Simulation summary

Calculations on a (1 0 1)-oriented surface of ZrV₂Ga₄ (space group I4/mmm) (4.0 Å thick film) with r²SCAN yield a surface energy of 1.6 J/m².

Calculations on the (100) surface of MgZnO2 (space group P4/nmm) (4.5 Å film) with r2SCAN+rVV10 yield a surface energy of 2.4 J/m².

With WC, we obtain for the (100) surface of CdZn2O3 (space group I-4m2) (9.9 Å film) (remark: doubtful: it includes the strain energy of another functional's geometry) a surface energy of 1.1 J/m².

Calculations on a (1 0 0)-oriented surface of copper(II) hexafluorozirconate (space group C2/m) (8.6 Å thick film) with r²SCAN yield a surface energy of 0.7 J/m².

With r²SCAN, we obtain for a (1 1 0)-oriented surface of Ba₂AuSb (space group Fm-3m) (11.5 Å thick film) a surface energy of 0.5 J/m².

With r²SCAN, we obtain for a (11-20)-oriented surface of MgCd₃STe₃ (space group P3m1) (11.1 Å thick film) a surface energy of 0.2 J/m².

Calculations on the (11-20) surface of NiCu3Al3 (space group R3m) (4.0 Å film) with SevenNet-0 (machine-learned potential) yield a surface energy of 1.4 J/m².

Calculations on a (1 0 1)-oriented surface of Zr₄NbGa₃ (space group I4/mcm) (4.7 Å thick film) with r²SCAN yield a surface energy of 1.8 J/m².

Calculations on a (1 0 1)-oriented surface of ScCr₂Ga₄ (space group I4/mmm) (7.8 Å thick film) with r2SCAN+rVV10 (remark: doubtful: it includes the strain energy of another functional's geometry) yield a surface energy of 1.5 J/m².

With HSE, we obtain for a (1 0 1)-oriented surface of Ti₅InBi₂ (space group I4/mcm) (12.0 Å thick film) (remark: doubtful: it includes the strain energy of another functional's geometry) a surface energy of 1.3 J/m².

Calculations on a (1 0 0)-oriented surface of PdAu₄Ag₃ (space group I4/mmm) (6.1 Å thick film) with EAM (force field) yield a surface energy of 1.1 J/m².

Calculations on a (1 1 0)-oriented surface of Sc₄GeTe₄ (space group C2/m) (7.6 Å thick film) with HSE (remark: doubtful: it includes the strain energy of another functional's geometry) yield a surface energy of 1.0 J/m².

Calculations on a (1 0 0)-oriented surface of Ga₂AsSb (space group P2₁) (7.6 Å thick film) with r²SCAN yield a surface energy of 0.3 J/m².

Calculations on a (0 0 1)-oriented surface of NaRhF₆ (space group Fm-3m) (4.2 Å thick film) with SevenNet-l3i5 (machine-learned potential) yield a surface energy of 0.1 J/m².

Calculations on a (10-10)-oriented surface of YPd₂Si (space group P6₃/mmc) (7.3 Å thick film) with HISS (remark: doubtful: it includes the strain energy of another functional's geometry) yield a surface energy of 1.7 J/m².

With r2SCAN+SOC, we obtain for a (0 0 1)-oriented surface of TiNb₄C₄ (space group I4/m) (6.7 Å thick film) a surface energy of 1.8 J/m².